Computed values

- GaAlO3 (gallium aluminum oxide) in Cm, (100) biaxial strain, ε_∥ = +1.5%, ε_⊥ = 0: GGA-PBE electron band mass 0.31 m₀
- LaYCo4Au4As4 in Pm, under uniaxial strain of +1% in the [100] direction: GGA-PBEsol first-shell La bond distance (max.) 3.524 Å, mean strain normal to the load axis -0.334 %